Calculated properties

MgHfNbC [P2/m] by DFT-HSE06 -> theoretical bandgap energy 0.0 eV
γ-Ca2SiO4 [Pnma] by r2SCAN+rVV10 -> theoretical bandgap energy 4.6 eV
Fe-Ni-Al compound FeNiAl<sub>2</sub> [P4/mmm] by DFT-r2SCAN -> theoretical bandgap energy 0.0 eV
Lu3CuO6 [P-1], -1.5% uniaxial strain along [010] by DFT-PBEsol -> theoretical bandgap energy 0.3 eV
VBaO<sub>2</sub>H [P4/mmm] by DFT-HSE06 (remark: doubtful) -> theoretical bandgap energy 1.1 eV
Cs<sub>2</sub>Ag<sub>2</sub>HfS<sub>4</sub> (cesium silver hafnium sulfide) [C222], fixed Cs<sub>2</sub>Na<sub>2</sub>HfS<sub>4</sub> cell by GW (G₀W₀@HSE06) -> theoretical bandgap energy 3.3 eV
C<sub>4</sub>H<sub>6</sub>N<sub>6</sub>O<sub>3</sub> [C2/c], biaxial ε<sub>∥</sub> = -2.4%, (001) plane by HSE06+D3 -> theoretical bandgap energy 3.2 eV
PbInAsSe [R3m] by LAK -> theoretical bandgap energy 0.6 eV
Rb2Na3Br5 [C2/m] by DFT-HSE06 -> theoretical bandgap energy 5.0 eV
Na2LaSbTe3S [Pm] by evGW@r2SCAN -> theoretical bandgap energy 2.1 eV
Sn<sub>2</sub>Ge<sub>2</sub>Si<sub>3</sub> [R3m], biaxial ε<sub>∥</sub> = +0.8%, (0001) plane by DFT-PBEsol -> theoretical bandgap energy 0.0 eV
Li2TlGaSe4 [I-42m], +4.5% shear strain between [001] and [110] by DFT-r2SCAN -> theoretical bandgap energy 1.0 eV
SrCd<sub>2</sub>As<sub>2</sub> (strontium cadmium arsenide) [P-3m1] by GW (G₀W₀@PBE) -> theoretical bandgap energy 0.6 eV
Zr2Si5C7 [R3m] by DFT-r2SCAN -> theoretical bandgap energy 0.9 eV
BiSb<sub>3</sub>SeTe<sub>5</sub>, sheet, ε<sub>yy</sub> = +4%, other strain components zero, y in-plane and ⊥ shortest lattice vector by HSE06@PBE -> theoretical bandgap energy 0.9 eV
AgNbO3 [C2/m] by RS-DDH -> theoretical bandgap energy 3.2 eV; vs expt.: AgNbO3 (phase not stated): band gap 2.86 eV